{"compound": "NiTiAl₂", "space_group": "No. 156", "method": "DFT-r2SCAN", "resistivity from phonons at 300 K (in the basal plane) [μΩ cm]": 147.8, "resistivity from phonons at 300 K (along c) [μΩ cm]": 109.1, "electron-phonon coupling constant λ": 0.903, "electrons' mean free path at 300 K [nm]": 1.892}